With SCAN, we obtain for NiPdCo6 [Pmm2, no. 25] a net magnetic moment of 1.49 μB/atom.

With hybrid DFT (HSE06), we obtain for Zn2MnSrBaAs2O2 [I4mm, no. 107] ((001) in-plane biaxial strain of +0.5%) a net magnetic moment of 0.55 μB/atom.

With DFT (r2SCAN), we obtain for FeNi4Zn3 [P4/mmm] a net magnetic moment of 0.50 μB/atom.

Calculations on URuGa5 [P4/mmm] with TM (remark: not the ground state) yield a net magnetic moment of 0.26 μB/atom.

Calculations on Mo2VO8 [P-3m1, no. 164] with HSE12s yield a net magnetic moment of 0.09 μB/atom.

Calculations on MnSrSb2 [P4/nmm, no. 129] with r2SCAN+SOC yield a net magnetic moment of 0.00 μB/atom.

With hybrid DFT (HSE06), we obtain for Co3Ru5 [Im-3m, no. 229] (remark: doubtful) a net magnetic moment of 2.00 μB/atom.

Calculations on rhenium(VI) fluoride [R-3, no. 148] with r2SCAN+D3(BJ) yield a net magnetic moment of 0.14 μB/atom.

Calculations on BaInVF6 [P312] with hybrid DFT (HSE06) yield a net magnetic moment of 0.22 μB/atom.

With r2SCAN+rVV10, we obtain for FeWO4Cl [Pmmn] (spins parallel) a net magnetic moment of 0.71 μB/atom.

With hybrid DFT (HSE06), we obtain for Co6WTa [Pmm2, no. 25] ((001) in-plane biaxial strain of +2%) (remark: doubtful: the cells may be in different spin or electronic states, so their differences needn't come from the stated change) a net magnetic moment of 1.09 μB/atom.

With hybrid DFT (HSE06), we obtain for Ba3Fe2PbO9 [P-3m1] a net magnetic moment of 0.53 μB/atom.